Simulation summary

formula  symmetry  system  method  remark  result
HfMoSn2Se8  C2/m  -  HSE12s  not the ground state  magnetization M 0.16 μB/atom
SnGe  Cm  neutral Li interstitial, 36-atom cell, Sn-rich  SG4  doubtful: it includes the strain energy of another functional's geometry  ΔEf -0.48 eV
Ag1 Mn1 S4 Zn2  I-42m  -  r2SCAN meta-GGA  -  unit-cell parameter a 5.397 Å; lattice constant c 11.29 Å
As1 Ga7 Sb6  Imm2  point defect Te_{Sb} (site 3 of 3), 1 in 12  DFT (PBEsol)  doubtful  ΔE_sub 0.18 eV
Ag1 Al3 Ge2 La3 (10-10)  P-62m  12.6 Å film  SevenNet-0 (machine-learned potential)  -  surface formation energy 0.79 J m-2
Hf4 Mg1 N5 (001)  I4/m  8.9 Å film  HSE12s  -  calculated band gap 0.00 eV
Au1 Si1 Y1 (11-20)  P-6m2  10.7 Å film  MS1  -  DOS within ~0.2 eV of EF 0.413 states/eV per atom
CaScPt2Al  I-4m2  (100) surface, 12.5 Å film  HSEsol  -  workfunction 3.47 eV
ScCuSnSe2Te  Cmcm  In substituting for Sn, 1 in 6  r2SCAN meta-GGA  -  DOS within ~0.4 eV of EF 0.166 states/eV per atom
Mo2 Nb1 Ta1  Cmm2  -  DFT-LDA  doubtful: it includes the strain energy of another functional's geometry  ΔEf -0.06 eV per atom
C3 Ta2 Y2 (001)  C2/m  16.3 Å film  r2SCAN meta-GGA  -  workfunction 3.90 eV
Ba2 Cu5 La1 S6  C2/m  point defect Cl_{S} (3-fold site), 1 in 12  HSE06 hybrid DFT  doubtful: it includes the strain energy of another functional's geometry  ΔE_sub 0.83 eV
Sb1 Sc1 Y1 (100)  P4/nmm  10.7 Å film  r2SCAN+SOC  -  DOS within ~0.2 eV of EF 1.085 states/eV per atom
Nb9 Ta1 Zr1  Cm  -  DFT (PBEsol)  -  DOS within ~0.4 eV of EF 1.422 states/eV per atom; mixing enthalpy with respect to C2/m Ta₂Nb₉ and C2/m Zr₂Nb₉ 6.565 meV atom⁻¹
Hf5Bi4  I4/m  neutral Hf vacancy (13-fold site), 27-atom cell  HSE06 hybrid DFT  -  DOS within ~0.4 eV of EF 0.693 states/eV per atom
YZnIn6  P4/mmm  Al substituting for In (site 1 of 2), 1 in 24  PET-OMat-S (machine-learned potential)  doubtful: it relaxed to a cell whose proportions differ from the given one's by over 8%  ΔE_sub 0.32 eV